Simulation summary

Formula, Space group, Case, Method, Remark, Work function Φ [eV]
ThSe (thorium selenide), "Pm-3m, No. 221", "(110)-oriented surface, 20.4 Å thick film", r²SCAN+SOC, -, 2.42
Fe5Pt4Pd intermetallic, "P2/m, No. 10", "(110)-oriented surface, 9.2 Å thick film", vdW-DF, -, 4.47
In2Al intermetallic, "C2/c, No. 15", "(001)-oriented surface, 13.3 Å thick film", r²SCAN, -, 4.01
Pd2AgGa, P4/mmm, "(110) surface, 6.2 Å film", LDA, -, 4.79
CaMg4Ag2 intermetallic, "P42/mnm, No. 136", "(001)-oriented surface, 9.1 Å thick film", LDA, -, 3.19
Ca5Ag4Zn intermetallic, -, "thin film exposing the (101) face, slab thickness ca. 7 Å, Miller indices {510} in the underlying cubic lattice, Au substitution at the outermost Ag positions", HISS+SOC, -, 3.27
Pd2PtGe2 (palladium platinum germanide), "Cmc21, No. 36", "(010)-oriented surface, 13.6 Å thick film", r²SCAN, -, 4.60
Hf2Ru intermetallic, "P4/mmm, No. 123", "(110)-oriented surface, 4.5 Å thick film", HSE, -, 3.84
Sr2CaAg3 intermetallic, "P-3m1, No. 164", "(10-10)-oriented surface, 13.9 Å thick film", LDA, -, 2.09
Hf2Pt3Pd, -, "(110) film, about 7 Å thick, with Au for the outermost Pd", r²SCAN, -, 4.47
Y2ZrZn3, P-3m1, "(10-10) surface, 4.2 Å film", r²SCAN+SOC, -, 3.09
TiAu9 intermetallic, "C2/m, No. 12", "(010)-oriented surface, 6.0 Å thick film", HSE, -, 4.87
RuAsTe, "P21/c, No. 14", "(001)-oriented surface, 8.8 Å thick film", r²SCAN, -, 4.62
HfGe2, Cmcm, "(110) surface, 14.7 Å film", r²SCAN, -, 3.37
Zr5Ru4Cu, P4/mmm, "(110) surface, 9.1 Å film", HSE, -, 4.23
B5P2AsSb2, "C2, No. 5", "(100)-oriented surface, 3.8 Å thick film", SCAN, doubtful, 4.76
L12 Pd3Sn, Pm-3m, "(311) surface, 6.0 Å film", r²SCAN, -, 4.51
ScTe4 (scandium telluride), -, "thin film exposing the (100) face, thickness of about 13 Å, with substitution of the outermost Te by S", SCAN+rVV10, -, 5.55
MgCN2, R-3m, "(10-10) surface, 7.5 Å film", r²SCAN+rVV10, -, 4.33
Cu3Sn, P63/mmc, "(10-10) surface, 14.3 Å film", HSE, "doubtful: the k-mesh, or the interpolation on it, may be too coarse", 4.40
Sc2FeCo3 intermetallic, "P63/mmc, No. 194", "(10-10)-oriented surface, 12.6 Å thick film", GGA-PBEsol, -, 3.45
Ti2W3 intermetallic, -, "thin film exposing the (0001) face, slab thickness ca. 9 Å, Miller indices {111} in the underlying cubic lattice, Al substitution at the outermost Ti positions", v2-sregTM, -, 4.62
Ag2InSe2S, Cc, "(010) surface, 18.7 Å film", HSE, -, 6.23
Rh3Pt intermetallic, "P4/mmm, No. 123", "(110)-oriented surface, 5.7 Å thick film", GGA-PBEsol, -, 5.22